Calculated properties

AlB4P3As2 [R3m] / GFN1-xTB (tight binding) / mean atomic volume: 14 A^3/atom